{"formula": "(101)-oriented α-cristobalite SiO₂ with 4.9 single surface silanol groups per square nanometer", "case": "etch step (*O)2HfF2 + HF(g) + H2O(g) → (*O)HfF3 + *OH + H2O(g) (HF breaking the Hf-O back bond, with H2O as the proton's relay; once the site has reacted with 1 HF; Hf in place of the reacting Si atom; the site also has a dative bond to *OH), 1.63 nm² surface cell", "xc": "HSE06-D3(BJ)//r²SCAN+rVV10", "theoretical pre-reaction bandgap of the thin slab with surface states [eV]": 7.62, "HOMO level of the slab before the etch step (E_vac = 0) [eV]": -9.23, "slab conduction band minimum (CBM) including surface states, relative to vacuum, before reaction [eV]": -1.62, "theoretical post-step slab gap (thin slab, incl. surface states, free of gaseous products) [eV]": 7.55, "highest occupied eigenvalue of the reacted slab, referenced to the vacuum level, with no gas-phase products present [eV]": -9.19, "slab LUMO energy vs. vacuum after reaction, with any gas-phase product removed [eV]": -1.64}
{"formula": "germanium (100) surface in the 2×1 reconstruction with one hydrogen atom at each end of every dimer", "case": "etch step (*Ge)2(*GeH)GeH + HF(g) + HF(g) → (*Ge)2(*GeH)GeF + HF(g) + H2(g) (HF replacing H, with a second HF as the proton's relay), 1.28 nm² surface cell", "xc": "HSE06-D3(BJ)//r²SCAN+rVV10", "remark": "its k-points omit Γ, so the gap may be too wide", "theoretical pre-reaction bandgap of the thin slab with surface states [eV]": 1.74, "HOMO level of the slab before the etch step (E_vac = 0) [eV]": -5.11, "slab conduction band minimum (CBM) including surface states, relative to vacuum, before reaction [eV]": -3.36, "theoretical energy gap Eg of the thin slab with its surface states at the transition state [eV]": 1.66, "theoretical post-step slab gap (thin slab, incl. surface states, free of gaseous products) [eV]": 1.75, "highest occupied eigenvalue of the reacted slab, referenced to the vacuum level, with no gas-phase products present [eV]": -5.42}
{"formula": "clean Si(001)-2×1, calculated in a cell of four dimers", "case": "neutral C atom on Si's site, 1.18 nm² supercell", "xc": "HSE06-D3(BJ)//r²SCAN+rVV10", "remark": "its electronic state is in doubt; its k-points omit Γ, so the gap may be too wide", "theoretical gap of the thin slab with its surface states (with C in the second atomic layer) [eV]": 0.60, "highest occupied level of the slab (with C in the second atomic layer, relative to vacuum) [eV]": -5.39, "lowest unoccupied level of the slab (with C in the second atomic layer, relative to vacuum) [eV]": -4.79}
{"formula": "H-covered Si(001)-2×1", "case": "reaction Si2Cl6(g) + H* → SiCl3* + SiHCl3(g) (exchange with a surface group; the two bonds swap partners) at a surface Ge atom next to Si, 2.36 nm² cell", "xc": "HSE06-D3(BJ)//r²SCAN+rVV10", "remark": "its k-points omit Γ, so the gap may be too wide", "theoretical pre-reaction bandgap of the thin slab with surface states included [eV]": 2.42, "E_HOMO (slab, vs. vacuum, before reaction) [eV]": -5.61, "lowest unoccupied orbital energy of the unreacted slab on the vacuum scale [eV]": -3.20, "theoretical band gap Eg of the thin slab with surface states at the transition-state geometry [eV]": 1.91, "theoretical E_LUMO − E_HOMO of the thin slab after the step (surface states counted, any volatile product removed) [eV]": 2.41, "E_HOMO (slab, vs. vacuum, after reaction, any gas product removed) [eV]": -5.78}
{"formula": "H-covered Si(111) with one adatom bound to each topmost Si", "case": "etch step (*Si)SiBr3 + H2O(g) → *SiH + SiBr3(OH)(g) (H2O breaking the last Si-Si back bond), 1.15 nm² surface cell", "xc": "HSE06-D3(BJ)//r²SCAN+rVV10", "remark": "its k-points omit Γ, so the gap may be too wide", "theoretical pre-reaction bandgap of the thin slab with surface states [eV]": 1.85, "HOMO level of the slab before the etch step (E_vac = 0) [eV]": -5.59, "slab conduction band minimum (CBM) including surface states, relative to vacuum, before reaction [eV]": -3.74, "theoretical energy gap Eg of the thin slab with its surface states at the transition state [eV]": 1.85, "theoretical post-step slab gap (thin slab, incl. surface states, free of gaseous products) [eV]": 1.85, "highest occupied eigenvalue of the reacted slab, referenced to the vacuum level, with no gas-phase products present [eV]": -5.27}
{"formula": "bare m-ZrO₂(001)", "case": "etch step HBr(g) → Br (on 2 Zr) + H (on 1 O) (HBr splitting its H-Br bond, starting over Zr and O), 1.07 nm² surface cell", "xc": "HSE06-D3(BJ)//r²SCAN+rVV10", "remark": "the surface is metastable, as it has a lower form", "theoretical pre-reaction bandgap of the thin slab with surface states [eV]": 5.05, "HOMO level of the slab before the etch step (E_vac = 0) [eV]": -8.05, "slab conduction band minimum (CBM) including surface states, relative to vacuum, before reaction [eV]": -3.00, "theoretical energy gap Eg of the thin slab with its surface states after reaction, before product desorption [eV]": 4.65}
{"formula": "fluorinated (111) surface of bixbyite In₂O₃ bearing 3.4 bridging fluorine atoms per square nanometer", "case": "etch step HCl(g) → Cl (on 3 In) + H (on 1 O) (HCl splitting its H-Cl bond, starting over In and O), 1.78 nm² surface cell", "xc": "HSE06-D3(BJ)//r²SCAN+rVV10", "theoretical pre-reaction bandgap of the thin slab with surface states [eV]": 2.70, "HOMO level of the slab before the etch step (E_vac = 0) [eV]": -7.98, "slab conduction band minimum (CBM) including surface states, relative to vacuum, before reaction [eV]": -5.27, "theoretical energy gap Eg of the thin slab with its surface states after reaction, before product desorption [eV]": 2.70}
{"formula": "non-crystalline Si₂N₂O with functional groups at areal densities of 1.7 nm⁻² (NH₂), 3.4 nm⁻² (OH) and 3.4 nm⁻² (NH)", "case": "etch step (*NH)2(*O)Si(OH) + HF(g) + HF(g) → (*NH)2(*O)SiF + HF(g) + H2O(g) (HF replacing OH, with a second HF as the proton's relay), 1.18 nm² slab cell, reaction at the Si with starting bonds of 1.62 and 1.66 Å to O and 1.70 and 1.73 Å to N, of which the 1.62 Å one is cleaved", "xc": "HSE06-D3(BJ)//r²SCAN+rVV10", "remark": "one patch of a glass that a learned potential made; one site of one small amorphous model; the surface is metastable, as it has a lower form", "theoretical pre-reaction bandgap of the thin slab with surface states [eV]": 5.19, "HOMO level of the slab before the etch step (E_vac = 0) [eV]": -6.25, "slab conduction band minimum (CBM) including surface states, relative to vacuum, before reaction [eV]": -1.06}
{"formula": "hydroxylated monoclinic HfO2(-111), with 2.3 terminal OH and 2.3 bridging OH per nm²", "case": "reaction O-H* + AlCl3 → O-AlCl2* + HCl (first ligand exchange), 1.31 nm² supercell", "xc": "HSE06-D3(BJ)//r²SCAN+rVV10", "remark": "other bonds change too", "theoretical E_LUMO − E_HOMO of the thin slab after the step (surface states counted, any volatile product removed) [eV]": 5.97, "E_HOMO (slab, vs. vacuum, after reaction, any gas product removed) [eV]": -8.04, "energy of the slab's lowest unoccupied state relative to the vacuum level after reaction and removal of any gas-phase product [eV]": -2.08}
{"formula": "amorphous InGaZnO₄ with 6.9 × 10¹⁴ OH groups/cm²", "case": "reaction O-H* + SiHCl3 → O-SiHCl2* + HCl (first ligand exchange), 1.16 nm² supercell", "xc": "HSE06-D3(BJ)//r²SCAN+rVV10", "remark": "one patch of a glass that a learned potential made", "theoretical pre-reaction bandgap of the thin slab with surface states included [eV]": 3.01, "E_HOMO (slab, vs. vacuum, before reaction) [eV]": -6.69, "lowest unoccupied orbital energy of the unreacted slab on the vacuum scale [eV]": -3.68, "theoretical band gap Eg of the thin slab with surface states at the transition-state geometry [eV]": 2.92, "theoretical E_LUMO − E_HOMO of the thin slab after the step (surface states counted, any volatile product removed) [eV]": 2.96, "E_HOMO (slab, vs. vacuum, after reaction, any gas product removed) [eV]": -6.79}
{"formula": "H-capped 4H-SiC(0001)", "case": "neutral N atom on Si's site, 0.98 nm² supercell", "xc": "HSE06-D3(BJ)//r²SCAN+rVV10", "remark": "its k-points omit Γ, so the gap may be too wide", "theoretical gap of the thin slab with its surface states (with N in the top atomic layer, without that site's H) [eV]": 2.94, "highest occupied level of the slab (with N in the top atomic layer, without that site's H, relative to vacuum) [eV]": -5.87, "lowest unoccupied level of the slab (with N in the top atomic layer, without that site's H, relative to vacuum) [eV]": -2.92}
{"formula": "clean Si(001)-2×1, with its top layer of Ge", "case": "reaction Te (adatom) + Ge (top layer) → Te (top layer) + Ge (adatom) (incorporation of an adatom), 2.36 nm² supercell", "xc": "HSE06-D3(BJ)//r²SCAN+rVV10", "remark": "its k-points omit Γ, so the gap may be too wide", "theoretical gap of the thin slab with its surface states (with Te as an adatom) [eV]": 1.18, "highest occupied level of the slab (with Te as an adatom, relative to vacuum) [eV]": -5.43, "lowest unoccupied level of the slab (with Te as an adatom, relative to vacuum) [eV]": -4.26}